Calculated properties

- CsLiSnBr4Cl2 [C2]: HSE06 average distance from Cl to its 2 nearest neighbors 2.504 angstrom, average distance from Br to its 2 nearest neighbors 2.702 angstrom
- LiSrCuCl5F [P1]: r²SCAN average distance from Cl to its 2 nearest neighbors 2.435 angstrom